{"formula": "Ta₃Ir₄Al", "sg": "#123", "xc": "r²SCAN", "ρλ figure of merit along the worst transport axis [×10⁻¹⁶ Ω m²]": 13.8}
{"formula": "Li₃GaAl₂O₆", "sg": "#12", "xc": "r²SCAN", "O 2p orbital occupancy per atom": 5.2, "oxygen 2p band centre (filled states only, valence band top at zero) [eV]": -2.20}
{"formula": "Zr₅Sb₃Se", "sg": "#193", "xc": "r²SCAN", "average atomic basin volume of zirconium from Bader analysis [Å3]": 16.4, "average atomic basin volume of antimony from Bader analysis [Å3]": 30.0, "average atomic basin volume of selenium from Bader analysis [Å3]": 21.8}
{"formula": "Cs₃BP₂", "sg": "#15", "xc": "r²SCAN+rVV10", "average atomic basin volume of cesium from Bader analysis [Å3]": 39.5, "average atomic basin volume of boron from Bader analysis [Å3]": 17.9, "average atomic basin volume of phosphorus from Bader analysis [Å3]": 39.0}
{"formula": "W₂Ni₈Pt", "sg": "#12", "xc": "r²SCAN", "W 5d orbital occupancy per atom": 5.0, "centroid of the occupied W 5d PDOS (EF = 0) [eV]": -3.66, "Ni 3d orbital occupancy per atom": 8.8, "centroid of the occupied Ni 3d PDOS (EF = 0) [eV]": -2.08, "Pt 5d orbital occupancy per atom": 8.9, "centroid of the occupied Pt 5d PDOS (EF = 0) [eV]": -4.76}
{"formula": "Cs₂Sc₂PaTe₆", "sg": "#12", "xc": "r²SCAN+rVV10", "electric field gradient Vzz at Cs [×10²¹ V/m²]": -9.58, "(Vxx − Vyy)/Vzz at the Cs site": 0.11, "absolute value of eQV_zz/h at the cesium nucleus [MHz]": 0.795, "position of the highest-frequency peak in the cesium NQR spectrum [MHz]": 0.170, "electric field gradient Vzz at Sc [×10²¹ V/m²]": -0.30, "(Vxx − Vyy)/Vzz at the Sc site": 0.06}
{"formula": "Sr₂LaPaN₄", "sg": "#10", "xc": "r²SCAN", "m*_DOS (electrons) [mₑ]": 0.67, "conduction-band effective DOS at room temperature [cm^-3]": 1.4e+19, "energy separation between the two lowest conduction bands [eV]": 0.39, "hole effective mass [mₑ]": 1.0, "hole density-of-states effective mass [mₑ]": 1.6, "valence-band effective DOS at room temperature [cm^-3]": 5.1e+19}
{"formula": "Ag₂CuPuO₆", "sg": "#12", "xc": "r²SCAN", "volume [Å³/atom]": 13}
{"formula": "Rb₂PuHCl₆", "sg": "#2", "xc": "r²SCAN+U", "Rb 4p orbital occupancy per atom": 6.0, "rubidium 4p band centre (filled states only, valence band top at zero) [eV]": -9.93, "Pu 6d orbital occupancy per atom": 1.7, "Pu 5f orbital occupancy per atom": 5.3, "plutonium 5f band centre (filled states only, valence band top at zero) [eV]": -0.61, "H 1s orbital occupancy per atom": 0.5}
{"formula": "RbV(HPO₃)₂", "sg": "#36", "xc": "r²SCAN+U", "elastic constant C44 [GPa]": 14.4, "elastic constant C55 [GPa]": 14.1, "elastic constant C66 [GPa]": 46.0}
{"formula": "Tl2PbCeS4", "sg": "P2/m", "xc": "r²SCAN+rVV10", "average atomic basin volume of thallium from Bader analysis [Å3]": 30.3, "average atomic basin volume of lead from Bader analysis [Å3]": 24.1, "average atomic basin volume of cerium from Bader analysis [Å3]": 18.9, "average atomic basin volume of sulfur from Bader analysis [Å3]": 28.8}
{"formula": "Cu₃MgNi₄O₁₂", "sg": "#204", "xc": "r²SCAN+U", "N_3d(EF) of Cu in states/(eV·Cu atom)": 0.054, "N_3d(EF) of Ni in states/(eV·Ni atom)": 0.21, "N_2p(EF) of O in states/(eV·O atom)": 0.20}